Calculated properties

hexagonal WSTe (space group P-6m2), under uniaxial strain of +3.6% in the [11-20] direction, other dimensions fixed / SCAN (remark: doubtful: it includes the strain energy of another functional's geometry) / ΔE vs. the undeformed cell: 5.346 meV per atom
orthorhombic AlGaInSb3 (space group Imm2), (100) plane strained biaxially by +2% / DFT (PBEsol) / ΔE vs. the undeformed cell: 7.253 meV per atom / ⟨σ∥⟩ (tension positive): 1.864 GPa
orthorhombic Sn4IrLa2 (space group Amm2), +3% (010) biaxial strain, out-of-plane dimension fixed / SevenNet-0 (machine-learned potential) / ΔE vs. the undeformed cell: 18.62 meV per atom / ⟨σ∥⟩ (tension positive): 3.256 GPa
high quartz (SiO2), (0001) plane strained biaxially by +3% / DFT (PBE) (remark: doubtful) / ΔE vs. the undeformed cell: 11.06 meV per atom
tetragonal SnTiBa2O6 (space group P4/mmm), -1.2% uniaxial deformation along [001] / rigid-ion Morse (force field) / ΔE vs. the undeformed cell: 1.107 meV per atom / uniaxial stress (+ tensile, − compressive): -2.230 GPa
In2TlGaTe4 (space group I222), -2.4% biaxial strain in the (100) plane / PET-OMat-S (machine-learned potential) / ΔE vs. the undeformed cell: 4.242 meV per atom / ⟨σ∥⟩ (tension positive): -0.910 GPa
orthorhombic TiZrSrBaO6 (space group Pmm2), (001) plane strained biaxially by +1.5% / rigid-ion Morse (force field) (remark: doubtful) / ΔE vs. the undeformed cell: 6.533 meV per atom / ⟨σ∥⟩ (tension positive): 4.962 GPa
orthorhombic Ni4Pd2Pt3Fe3 (space group Pmm2), under +3.38% shear between [010] and [100] / PET-OMat-S (machine-learned potential) / ΔE vs. the undeformed cell: 5.288 meV per atom / τ_shear: 3.821 GPa
Sb2OTe2, sheet, -0.75% biaxial strain in its plane / PET-MAD-S 1.6+D3(BJ) (machine-learned potential) / ΔE vs. the undeformed cell: 0.766 meV per atom / mean in-plane 2D stress (positive = tensile): -0.354 N/m
Ba2ZrTe4 (space group I4/mmm), -2.4% biaxial strain in the (001) plane, other dimensions held / DFT (PBE) / ΔE vs. the undeformed cell: 13.46 meV per atom / ⟨σ∥⟩ (tension positive): -2.412 GPa
chalcopyrite TlCuSe2, (110) plane strained biaxially by -0.75% / DFT-LDA / ΔE vs. the undeformed cell: 0.932 meV per atom / ⟨σ∥⟩ (tension positive): -0.761 GPa
rhombohedral InScO3 (space group R3c), +2% (0001) biaxial strain, out-of-plane dimension fixed / PET-OMAD-S (machine-learned potential) / ΔE vs. the undeformed cell: 12.34 meV per atom / ⟨σ∥⟩ (tension positive): 7.845 GPa
monoclinic GeSi5N8 (space group Pm), (001) plane strained biaxially by +1.5% / PET-OMAD-S (machine-learned potential) / ΔE vs. the undeformed cell: 6.186 meV per atom / ⟨σ∥⟩ (tension positive): 6.027 GPa
tetragonal SnPbSeTe (space group P4/mmm), (001) plane strained biaxially by +2.4% / WC / ΔE vs. the undeformed cell: 14.69 meV per atom / ⟨σ∥⟩ (tension positive): 3.001 GPa
MgZn3O4 (space group P-43m), +1.5% uniaxial strain along [001] / rigid-ion Morse (force field) / ΔE vs. the undeformed cell: 0.363 meV per atom / uniaxial stress (+ tensile, − compressive): 0.679 GPa
monoclinic WTiZrSi6 (space group P2), +1.5% (001) biaxial strain, out-of-plane dimension fixed / PET-OMAD-S (machine-learned potential) / ΔE vs. the undeformed cell: 7.680 meV per atom / ⟨σ∥⟩ (tension positive): 5.549 GPa
cubic CaF2 (space group Fm-3m), under +2.25% shear between [001] and [110] / r2SCAN meta-GGA / ΔE vs. the undeformed cell: 0.749 meV per atom / τ_shear: 0.799 GPa
monoclinic AlInO3 (space group Cm), (010) plane strained biaxially by +1.6% / DFT (PBEsol) / ΔE vs. the undeformed cell: 5.390 meV per atom / ⟨σ∥⟩ (tension positive): 5.078 GPa
tetragonal La2MgO4 (space group I4/mmm), (001) plane strained biaxially by -0.8% / DFT (PBE) / ΔE vs. the undeformed cell: 1.356 meV per atom / ⟨σ∥⟩ (tension positive): -2.034 GPa
orthorhombic CuMgP (space group Pnma), under +3% shear between [100] and [001] / r2SCAN meta-GGA / ΔE vs. the undeformed cell: 2.494 meV per atom / τ_shear: 1.815 GPa
trigonal ZrHfS3Se (space group P3m1), (0001) plane strained biaxially by +2.4% / PBE+D3(BJ) / ΔE vs. the undeformed cell: 11.82 meV per atom / ⟨σ∥⟩ (tension positive): 3.474 GPa
rhombohedral SnSi4 (space group R3m), +2.4% (0001) biaxial strain, out-of-plane dimension fixed / SevenNet-0 (machine-learned potential) / ΔE vs. the undeformed cell: 12.18 meV per atom / ⟨σ∥⟩ (tension positive): 3.408 GPa
trigonal Sc3YIn4N8 (space group P3m1), (11-20) plane strained biaxially by -1% / SevenNet-0 (machine-learned potential) / ΔE vs. the undeformed cell: 1.420 meV per atom / ⟨σ∥⟩ (tension positive): -1.419 GPa
tetragonal SnF2 (space group P41212), -0.8% uniaxial deformation along [100] / PET-OMat-S (machine-learned potential) / ΔE vs. the undeformed cell: 0.026 meV per atom / uniaxial stress (+ tensile, − compressive): -0.065 GPa